{"formula": "3C-silicon carbide", "case": "substitutional B on the Si site (BSi), charge state -1", "xc": "r²SCAN", "B off-site displacement Δr [Å]": 0.00}